Simulation summary

[DFT-HSE06] Rh₂PdIn₂S₂ in No. 12: D_calc = 7.95 g/cm3, decomposition energy ΔEd (compound minus competing phases) = 32 meV atom⁻¹
[r²SCAN+rVV10] Ac₃Ge₂C₁₂ in No. 164: shear modulus = 56 GPa, E = 144 GPa
[DFT-r2SCAN] Ni2IrPt in R-3m: shear modulus = 112 GPa, E = 292 GPa
[RPA, on RPBE's structures] RuPt₂Au₂ in No. 166, (0001) face, sites: 1: H adsorption energy (RPA) = 0.22 eV, E_ads^RPA(OOH) = 4.64 eV, adsorption energy difference (H minus OOH) in the random phase approximation = -4.42 eV
[DFT-r2SCAN] Hf₃InPbB₂N in No. 160: enthalpy of formation = -0.88 eV/atom
[DFT-r2SCAN] Sr₁₀Al₄Si₆O in No. 71: compression modulus = 44 GPa
[DFT-r2SCAN] Ni₂Tl₂Ga in No. 164: enthalpy of formation = 0.05 eV/atom
[RPBE] PdCu₃Sb in No. 129, (001) face, slab: large (remark: relaxed again to a c axis 6% longer than its try's): RPBE ΔE_ads(*S) = 0.31 eV
[DFT-PBEsol] ZrCoSi in No. 189: compression modulus = 187 GPa
[r²SCAN+U] MnGa₂O₄ (manganese gallium oxide) in No. 148: shear modulus = 28 GPa, E = 78 GPa
[r²SCAN+rVV10] Li₄ZnGe₂Te₃S₄ in No. 9: enthalpy of formation = -0.84 eV/atom
[DFT-HSE06] SrMg₂P₂ in No. 164: magnetic moment = 0.00 μB per atom
[DFT-r2SCAN] Cu₃Cd₂Ga in No. 213: compression modulus = 113 GPa
[r²SCAN0] Ca₇GeTe₈F₄₈ in No. 160: magnetic moment = 0.00 μB per atom
[DFT-r2SCAN] Lu₅GaTe₄ in No. 87: magnetic moment = 0.00 μB per atom
[DFT-r2SCAN] LiCoP in No. 62, (102) face, spin polarization neglected: γ_surf = 1.29 J m⁻²